Calculated properties

| Compound | System | Method | Remark | Result |
|---|---|---|---|---|
| Ga-Zn-O in the amorphous phase (Ga:Zn at. ratio 2:1) | Ga atom (bonded to 4 O; 3.99 Å from the defect) at an O vacancy holding one H (charge +1; as H on metal; the missing O was bonded to 2 Ga and 1 Zn; nearest metals Ga at 1.7 Å, Zn at 3.0 Å, Ga at 3.0 Å, Ga at 3.2 Å and Ga at 3.5 Å) | r2SCAN | such values missed their lab check; a learned potential made the glass; includes a lasting rearrangement of the glass | C_Q(⁷¹Ga) 11.4 MHz; asymmetry parameter η of the electric field gradient tensor 0.57 |
| amorphous In-Ga oxide (In:Ga = 1:5) | Ga atom (bonded to 5 O; 3.56 Å from the defect) at an O vacancy (charge +2; the missing O was bonded to 3 Ga; nearest metals Ga at 2.1 Å, Ga at 2.5 Å, Ga at 2.8 Å, Ga at 3.1 Å and Ga at 3.2 Å) | HSE06 on r2SCAN geometries | such values missed their lab check; a learned potential made the glass | C_Q(⁷¹Ga) -24.2 MHz |
| Ga-Zn-O in the amorphous phase (Ga:Zn at. ratio 1:1) | Ga atom (bonded to 5 O; 3.49 Å from the defect) at interstitial H (charge -1; as H on metal; nearest metals Ga at 1.6 Å, Zn at 2.1 Å, Ga at 2.9 Å, Zn at 3.0 Å and Zn at 3.3 Å) | r2SCAN | such values missed their lab check; a learned potential made the glass; usually not the lowest form at this charge | C_Q(⁷¹Ga) 19.7 MHz; asymmetry parameter η of the electric field gradient tensor 0.21 |
| In-Ga-O in the amorphous phase (In:Ga at. ratio 1:2) | Ga atom (bonded to 4 O; 3.09 Å from the defect) at an O vacancy with one H 2.3 Å away (charge -1; as H on metal; the missing O was bonded to 1 In and 3 Ga; the metals nearest to the vacant site are Ga at 1.6 Å, Ga at 1.7 Å, Ga at 2.3 Å, In at 2.7 Å and Ga at 3.3 Å) | HSE06 on r2SCAN geometries | such values missed their lab check; a learned potential made the glass; metals trap two of the electrons, and in HSE06 such forms are almost never as stable as charge +1 | C_Q(⁷¹Ga) 14.9 MHz |
| non-crystalline Ga2O3 | Ga atom (with a share of the trapped electrons; neighbours O at 1.91, 2.01, 2.01, 2.09 and 2.13 Å; nearest metal Ga at 2.73 Å; 1.72 Å from the defect) at an O vacancy (charge 0; the missing O was bonded to 4 Ga; nearest metals Ga at 1.2 Å, Ga at 1.7 Å, Ga at 2.2 Å, Ga at 2.5 Å and Ga at 3.5 Å) | r2SCAN | such values missed their lab check; a learned potential made the glass | C_Q(⁷¹Ga) -5.7 MHz; asymmetry parameter η of the electric field gradient tensor 0.34 |
| Ga-Zn-O in the amorphous phase (Ga:Zn at. ratio 5:1) | Ga atom (bonded to 5 O at 1.87 to 1.97 Å), defect-free, quenched sample 6 | LAK on r2SCAN geometries | such values missed their lab check; a learned potential made the glass | C_Q(⁷¹Ga) 12.2 MHz |
| a-InGaZnO (In:Ga:Zn = 2:3:1) | Ga atom (bonded to 4 O; 3.61 Å from the defect) at an O vacancy holding two H (charge 0; as two H on metals; the missing O was bonded to 1 In and 2 Ga; nearest metals In at 1.9 Å, Ga at 2.0 Å, Ga at 2.5 Å, Ga at 3.2 Å and Ga at 3.6 Å) | HSE06 on r2SCAN geometries | such values missed their lab check; a learned potential made the glass; includes a lasting rearrangement of the glass | C_Q(⁷¹Ga) -15.7 MHz |